SrEu2(AsO4)2 (R-3m); r2SCAN; Eu local moment: 6.72 μ_B
CaYMn2O6 (Pmc21); r²SCAN+U; Mn local moment: 3.10 μ_B
FeCo4 (I4/mmm); r2SCAN; Fe local moment: 3.01 μ_B
Sr2TiIrO6 (C2/m); r2SCAN; Ti local moment: -0.04 μ_B; Ir local moment: 0.44 μ_B
xenotime YbPO4; r2SCAN; Yb local moment: 0.97 μ_B
Hf3Fe2Co7 (R-3m); r2SCAN; Fe local moment: 2.72 μ_B
Fe2NiAu (P4mm); r2SCAN; Ni local moment: 0.73 μ_B; Au local moment: 0.05 μ_B
TlCa2PuCl8 (P2/m); r²SCAN+U; Pu local moment: 4.72 μ_B
CoNi6Zn3 (P2_1/m); r2SCAN; Co local moment: 1.98 μ_B
Li3Ce3PuS8 (R-3m); r2SCAN; Ce local moment: 0.85 μ_B; Pu local moment: 4.34 μ_B
CsCeI4 (C2/c); r²SCAN+U; Ce local moment: 1.02 μ_B
Sc2MnZn (P4/mmm); r2SCAN; Sc local moment: -0.29 μ_B; Mn local moment: 3.88 μ_B; Zn local moment: -0.03 μ_B
NaCa2PuF8 (I4/mmm); r2SCAN; Pu local moment: 4.45 μ_B
K2Zn3RhF12 (C2/m); r2SCAN; Rh local moment: 0.55 μ_B
CsLiAm2O4 (Cmcm); r2SCAN; Am local moment: 5.38 μ_B
Rb3PuO4(OH)2·H2O (P2_1/c); r2SCAN; Pu local moment: 0.96 μ_B